Calculated properties

Sc2S (No. 129), (100) surface plane, 10.8 Å slab
functional: HSE
work function φ: 2.97 eV

Cs2YbBr3Cl (No. 71)
functional: GGA-PBEsol
effective mass of electrons: 0.35 m₀

Rb2NaInF6 (Fm-3m), neutral F interstitial, 30-atom cell
functional: r²SCAN
largest host-atom relaxation distance: 0.916 Å

Co3Zn (No. 123), (110) surface plane, 8.9 Å slab
functional: HSE
calculated band gap: 0.00 eV

Ba4Cd2AsP3 (No. 8)
functional: PET-OMat-S (machine-learned potential)
Voigt–Reuss–Hill shear modulus: 14.98 GPa
Young's modulus (Voigt–Reuss–Hill average): 39.80 GPa
highest zone-center phonon frequency of the computed cell: 242.3 cm^-1
formation energy referenced to the Ibam phases of Ba2CdAs2 and Ba2CdP2: 1.258 meV per atom
ν_VRH: 0.328
speed of sound (longitudinal, polycrystalline): 3.458 km s⁻¹

Ba4SrB3N6 (Im-3m), K substituting for Ba, 1 in 8
functional: OFR2
average DOS within approximately ±0.4 eV of the Fermi level: 0.366 states/eV per atom

L10 AuCu (P4/mmm), (101) surface, 15.5 Å film
functional: r2SCAN+SOC
remark: doubtful
average DOS within approximately ±0.2 eV of the Fermi level: 0.284 states/eV per atom

Mg4Ag5Zn (No. 123), (110) surface plane, 9.2 Å slab
functional: HSE
remark: doubtful
average DOS within approximately ±0.2 eV of the Fermi level: 0.301 states/eV per atom

BeP2 (No. 92), (001) surface plane, 17.0 Å slab
functional: GGA-PBEsol
calculated min. direct gap: 1.438 eV

CdSnO3 (No. 161), (11-20) surface plane, 5.5 Å slab
functional: r2SCAN+D3(BJ)-ATM
valence band maximum below the vacuum level: 6.32 eV

Rb2PdN2O4Cl2 (No. 64), S incorporated on the O sublattice (SO), 1 out of 16
functional: HSE
length of lattice vector a: 15.19 Å
lattice parameter b: 8.110 Å
unit-cell parameter c: 8.069 Å
mean shortest interatomic distance from the doping site: 1.648 Å
ΔV/V (per-atom volumes): 3.280 %

Hf2TaS4Se2 (P-3m1)
functional: r2SCAN+rVV10
average DOS within approximately ±0.4 eV of the Fermi level: 0.282 states/eV per atom

Rb2CuAuCl6 (I4/mmm)
functional: GGA-PBEsol
hole conductivity effective mass (directional harmonic mean): 0.264 m₀
Voigt–Reuss–Hill shear modulus: 7.58 GPa
Young's modulus (Voigt–Reuss–Hill average): 20.12 GPa
second-order elastic constant C11: 36.76 GPa
second-order elastic constant C12: 18.01 GPa

Sc3ZnGa3Ge2 (No. 189), (10-10) surface plane, 17.6 Å slab
functional: DFT-LDA
average DOS within approximately ±0.2 eV of the Fermi level: 0.468 states/eV per atom

TaWRu2Co4 (No. 99)
functional: r²SCAN
length of lattice vector a: 3.693 Å
unit-cell parameter c: 7.335 Å
volumetric mass density: 13.32 g/cm³
average nearest-neighbour interatomic distance: 2.549 Å
mean bond length at the Ta site for 12-fold coordination: 2.626 Å

Sc2TiSnN (P4/mmm)
functional: SevenNet-l3i5 (machine-learned potential)
formation energy per atom: -1.19 eV atom⁻¹